First-principles data

We ran r²SCAN on Ga at an Ir site in a-Ir45Ta55 (mean value over the sites sampled) (remark: this method missed its lab check; a learned potential made the glass; only 2 sites gave a value; sites were chosen for an easy hop of the host's atom) and found that its activation energy of the vacancy hop relative to Ir's own (barrier difference less binding) is -0.15 eV.